Computed values

initially clean diamond(100)-(2×1) with symmetric dimers after adsorption of 4.0 O atoms per nm², 1.01 nm² supercell
functional: r2SCAN+rVV10
remark: a rebuilt layer, which a real surface needn't reach; from a provisional projection; its electronic state is in doubt; r2SCAN+rVV10's magnetism here may be an artefact
mean ICOHP per O-C bond, added O with 2 C neighbors: -11.48 eV
average O–C ICOBI of added O atoms coordinated to 2 C: 0.94